Crystal; Symmetry; Case; Functional; Remark; Result
Ta8Ru3In; P4/mmm; -; DFT-LDA; -; density of states N(E) averaged over approximately EF ± 0.4 eV 0.876 states/eV per atom
ScBN2; P3m1; on the lattice of AlBN2; r2SCAN+rVV10; -; density of states N(E) averaged over approximately EF ± 0.4 eV 0.691 states/eV per atom
Zr4Ti4CdAg3; I4mm; -; r2SCAN meta-GGA; -; density of states N(E) averaged over approximately EF ± 0.4 eV 0.828 states/eV per atom
Ge2W2S3Se5; P3m1; -; r2SCAN+rVV10; -; density of states N(E) averaged over approximately EF ± 0.4 eV 0.290 states/eV per atom
FrCrF6; R-3m; spins alternating (10-10) planes; DFT (PBEsol); doubtful: the average over energy may be far from the value at the Fermi level itself, and can even change the other way; density of states N(E) averaged over approximately EF ± 0.4 eV 0.526 states/eV per atom
C4H10Br2AuN10; P-1; -; BEEF-vdW; -; density of states N(E) averaged over approximately EF ± 0.4 eV 0.104 states/eV per atom
HfPtVS6; P312; -; rev-vdW-DF2; -; "density of states N(E) averaged over approximately EF ± 0.4 eV 0.396 states/eV per atom; spin polarisation near the Fermi level 84.92 %; max. atomic spin moment ms 1.076 μB"
U2Cu4Sb5; I4/mmm; -; PBEsol+D3(BJ); -; "density of states N(E) averaged over approximately EF ± 0.4 eV 1.183 states/eV per atom; spin polarisation near the Fermi level 64.77 %; max. atomic spin moment ms 1.741 μB"